Simulation summary

PBE0-D3(BJ)//ωB97X-D3(BJ) predicts that the gas-phase dissociative ionization e⁻ + Nb(OEt) → Nb + OEt⁺ (rearranged) + 2 e⁻ (remark: not checked against measurements) has a thermochemical threshold at 0 K of 10.42 eV.
PBEsol ΔSCF on HSE06 geometries gives a Si atom (bonded to 1 H at 1.46 Å, 1 O at 1.66 Å and 2 Si at 2.37 to 2.38 Å; bonded to the added H; 2.6 Å into the Si from the interface) at a regular Si-Si bond with added H and Cl (charge 0; 1.0 Å into the Si from the interface) in a stack of SiO2/Si(001) (model 2) (remark: atoms' shifts narrowly missed their lab check; one small model of the interface; the frozen core made Si's shifts 12% too large in test molecules) a Si 2p core-level shift relative to the same atom in the defect-free structure of -0.02 eV, an initial-state contribution to the Si 2p core-level shift relative to the same atom without the defect of -0.30 eV and a core-hole screening contribution to the Si 2p shift with respect to the same atom in the absence of the defect of 0.28 eV.
RPBE-D3//r2SCAN+rVV10 gives HfCl4 on F/H-terminated GaN(10-10) (one F atop every surface Ga, one H atop every surface N) (coverage 1.01 × 10¹⁴ cm⁻², molecular state) (remark: not checked against measurements; at best metastable, as a reacted form is lower in r2SCAN+rVV10) an adsorption energy, negative when adsorption is favourable of -1.20 eV.
transition-state theory on r2SCAN+rVV10 gives the reaction Ru(tmm)(CO)3 → Ru(tmm)(CO)2* + CO (Ru(tmm)(CO)3 = tricarbonyl(trimethylenemethane)ruthenium) at a full inhibitor layer of bis(dimethylamino)dimethylsilane (bound by SiMe2(NMe2)2 + H* → SiC4H12N* + C2H7N; 1.4 per nm²) on Cu2O(100) with 5.6 bridging OH per nm² (a model of copper's native oxide) (1.43 nm² cell, gas at 10 Pa) (remark: not checked against measurements; with estimated vibrations) an Arrhenius activation energy at 250 °C, relative to the adsorbed state of 1.61 eV, a log₁₀ of the Arrhenius prefactor for the surface reaction starting from the adsorbed state, in s⁻¹, at 250 °C of 12.3, a lg(k/s⁻¹) for the reaction starting from the adsorbed state, 250 °C of -3.1, a log10 of the backward rate constant (s⁻¹) at 250 °C of 9.8, an activation energy from the local Arrhenius slope for gaseous product desorption at 250 °C of 0.29 eV and a log₁₀ of the Arrhenius prefactor for desorption of the gaseous reaction product, in s⁻¹, at 250 °C of 15.8.
PBEsol at r2SCAN's lattice predicts that the Sn_Si–H_i pair in α-quartz SiO2 (P3_221) (q = +1, point group C1) has a H–O bond length at the defect of 1.014 angstrom and a H···A distance (A = nearest acceptor faced by the defect H, here O) of 1.884 angstrom.
transition-state theory on r2SCAN+rVV10 predicts that the reaction O-H* + Mo(MeCp)(CO)2(NO) → O-Mo(CO)2(NO)* + MeCpH (Mo(MeCp)(CO)2(NO) = dicarbonyl(methylcyclopentadienyl)(nitrosyl)molybdenum) at a full inhibitor layer of (dimethylamino)trimethylsilane (bound by SiMe3(NMe2) + H* → SiC3H9* + C2H7N; 2.7 per nm²), less one molecule per cell, on amorphous Al2O3 with 7.2 OH per nm² (1.11 nm² cell, gas at 10 Pa) (remark: not checked against measurements; an unconfirmed saddle; one patch of a glass that a learned potential made; the slab has a lower form; with estimated vibrations) has a common logarithm of the net per-site reaction rate in s⁻¹ at 150 °C, competition from other reactions ignored of -10.8, a common logarithm of the net per-site reaction rate in s⁻¹ at 250 °C, competition from other reactions ignored of -9.2 and a common logarithm of the net per-site reaction rate in s⁻¹ at 350 °C, competition from other reactions ignored of -8.1.
HSE06 on r2SCAN geometries gives an O atom (bonded to 2 In and 1 Zn; 2.90 Å from the defect) at an O vacancy holding two H (charge +2; as one H on metal and a hydroxyl; the missing O was bonded to 1 In, 1 Ga and 2 Zn; nearest metals Ga at 1.8 Å, Zn at 2.1 Å, In at 2.5 Å, Zn at 2.9 Å and Zn at 3.5 Å) in amorphous In-Ga-Zn oxide (In:Ga:Zn = 4:2:3) (remark: such values missed their lab check; a learned potential made the glass) a ¹⁷O quadrupolar coupling constant C_Q of 4.58 MHz.
r2SCAN+rVV10 predicts that the etch step (*Si)2(*SiH)SiF + HF(g) → (*Si)(*SiH)SiF2 + *SiH (HF breaking the Si-Si back bond) on Si(100)-(2×1), with one H on each dimer atom (1.18 nm² cell) (remark: not checked against measurements) has a reactant adsorption energy before reaction (negative means binding) of -0.39 eV and a product energy with respect to the separated reactants of -0.87 eV.
DFT-r2SCAN gives LiPdH (P4/mmm) (r2SCAN structure) a resistivity–mean free path product for transport along a, constant-λ approximation of 14.9 ×10⁻¹⁶ Ω m², a ρ₀λ product along c (constant mean free path approximation) of 14.6 ×10⁻¹⁶ Ω m² and a ρλ (constant λ, from direction-averaged σ) of 14.8 ×10⁻¹⁶ Ω m².
ωB97M-V//ωB97X-D3(BJ) gives the gas-phase dissociation InMe3(thf) → InMe3 + THF (thf: tetrahydrofuran) (remark: not checked against measurements) a bond dissociation energy (BDE) at 0 K of 0.61 eV.
r2SCAN+rVV10//rev-vdW-DF2 gives the decomposition of the CoH adsorbate to Co and H adatoms on silicon-terminated CoSi2(111) (remark: the same calculation in rev-vdW-DF2 missed its lab check) a forward barrier E_a,fwd, referenced to the adsorbed reactant of 0.00 eV.
DFT-HSE06 predicts that t-phase (P42/nmc) HfO2 with Si dopants on 12.5% of cation sites filling adjacent cation planes in turn, planes normal to b in the polar phase (Hf28Si4O64 periodic cell, no epitaxial constraint, relaxed lattice) (remark: not checked against measurements) has a computed bandgap (counting any defect levels) of 6.0 eV.
transition-state theory with Eckart tunneling on ωB97M-V//ωB97X-D3(BJ) (ωB97X-V for some structures) gives the gas-phase reaction MoO2Br2 + SiH(NH2)3 → MoH(O)(OSi(NH2)3)Br2 (second reactant: a molecular model of a hydride on nitride; surface modeled: silicon nitride) (remark: not checked against measurements; another of the model's groups binds in the highest saddle, which may lie too low) a log₁₀[k_∞(100 °C)/(cm³ molec⁻¹ s⁻¹)] of -19.4, a log₁₀[k_∞(200 °C)/(cm³ molec⁻¹ s⁻¹)] of -18.8, a log₁₀[k_∞(300 °C)/(cm³ molec⁻¹ s⁻¹)] of -18.3 and a log₁₀[k_∞(400 °C)/(cm³ molec⁻¹ s⁻¹)] of -18.0.
DFT-r2SCAN predicts that an O atom (bonded to 3 Zn; to 4 Zn without the defect; 1.90 Å from the defect) at interstitial H (charge +1; as a hydroxyl; nearest metals Zn at 2.4 Å, Zn at 2.5 Å, Zn at 2.6 Å, Zn at 2.8 Å and Zn at 2.9 Å) in amorphous InGaZnO_x (In/Ga/Zn molar ratio 1/3/6) (remark: such values missed their lab check; a learned potential made the glass; includes a lasting rearrangement of the glass) has a ¹⁷O quadrupolar coupling constant C_Q of 2.91 MHz and a η_Q of 0.03.
r2SCAN + Boltzmann transport with a constant mean free path predicts that Ti2C (Fd-3m) (cell and coordinates from the r²SCAN meta-GGA) (remark: this method missed its lab check; the bands' parts of the mean Hall coefficient nearly cancel, so unequal scattering could change even its sign) has an effective carrier density derived from the magnitude of the averaged Hall coefficient at 295 K of 3.38 ×10²² cm⁻³ and a Hall mobility per nm of mean free path at 295 K of 0.769 cm²/Vs.
LAK on r2SCAN geometries predicts that Al-substituted 4H-SiC (P63mc, 2.08% of C atoms replaced, dopant density 1.0×10²¹ cm⁻³) (dopants: neutral and periodic, site: hexagonal, neighbors: 4 Si, lattice: undoped r2SCAN, site symmetry: 3m, SOC: off) (remark: not checked against measurements; another form is close in energy, and other methods may prefer it) has a band velocity relative to the undoped band's (corrected for the array's band folding, valence band, at the level that one hole per dopant would reach) of 0.80, a retained spectral weight of the unfolded valence band at the energy corresponding to one hole per dopant of 75 %, a share of the band on Al (valence band, at the level that one hole per dopant would reach) of 0.6 % and a share of the band on the replaced atom before doping (valence band, at the level that one hole per dopant would reach) of 1.6 %.
DFT-r2SCAN gives the fcc Ir(111) / 4 atomic planes of CsCl-type RuAl(110) / fcc Ir(111) junction (listed from the bottom up, matched at 15:8:15 surface cells, strained by up to 2.2%, close-packed rows parallel, the two leads twinned) (remark: an idealized interface) a lower-interface interlayer spacing, Ir–RuAl of 2.22 angstrom, a min. Ir-Al interatomic distance, Ir/RuAl (bottom interface) of 2.60 angstrom and a min. Ir-Ru interatomic distance, Ir/RuAl (bottom interface) of 2.58 angstrom.
DFT-r2SCAN predicts that Ge_Al in rhombohedral LaAlO3 (charge state +1) has a mean Bader charge on 6 O atoms at 1.9 Å from the defect centre of -1.46 e, a mean Bader charge on 8 La atoms at 3.3 Å from the defect centre of 2.16 e and a mean Bader charge on 3 Al atoms at 3.8 Å from the defect centre of 2.53 e.
transition-state theory on CCSD(T)//PBE0-D3(BJ) predicts that the gas-phase reaction WO2F2 + H2 → WO2HF + HF (remark: not checked against measurements) has a log10 of the reaction frequency per molecule (s⁻¹) in 100 Pa of co-reactant at 200 °C of -11.7, a log10 of the reaction frequency per molecule (s⁻¹) in 100 Pa of co-reactant at 300 °C of -9.0 and a log10 of the reaction frequency per molecule (s⁻¹) in 100 Pa of co-reactant at 400 °C of -7.1.
r2SCAN+rVV10//rev-vdW-DF2 predicts that the ring-opening step cyclo[CCCHCHCH]* → CHCHCHCC* on the Al-terminated RuAl(100) surface (remark: the same calculation in rev-vdW-DF2 missed its lab check) has a forward barrier E_a,fwd, referenced to the adsorbed reactant of 1.89 eV.
ωB97M-V//ωB97X-D3(BJ) gives the dipolar dissociation (DD) channel e⁻ + GaH3(PH3) → H⁻ + [GaH2(PH3)]⁺ + e⁻ (gas phase) (remark: not checked against measurements) a thermochemical threshold at 0 K of 8.56 eV.
scalar-relativistic r2SCAN predicts that an isolated neutral Cr–Bi atom pair (CM-frame energies, classical scattering off the repulsive wall of the lowest electronic state found) (remark: not checked against measurements) has a momentum-transfer cross section at 100 eV of 5.01 Å², a momentum-transfer cross section at 300 eV of 3.10 Å², a momentum-transfer cross section at 1000 eV of 1.67 Å² and a momentum-transfer cross section at 3000 eV of 0.903 Å².
CCSD(T)//PBE0-D3(BJ) gives the gas-phase reaction Rh(MeCp)(chd) + NH3 → Rh(NH2)(chd) + MeCpH (chd: 1,3-cyclohexadiene) (remark: not checked against measurements; the saddle lies below the separated products; the barrier from the reactants' complex may be much higher) a H_TS − ΣH(separated reactants) at 298 K, one step of 168.7 kJ/mol.
r2SCAN+rVV10 gives the reaction MoO2Cl2 → MoOCl2* + O* at a full inhibitor layer of butylphosphonic acid (bound by BuPO3H2 → PC4H10O3* + ½ H2; 5.9 per nm²) on bare Mo(110) (1.54 nm² cell) (remark: not checked against measurements; a structure isn't fully relaxed; from a constrained structure, not a true saddle; its electronic state is in doubt; the adsorbed precursor is ionized, so this holds only at about one per cell; the inhibitors move aside, over an unknown barrier) a reaction barrier from the adsorbed state of 5.14 eV.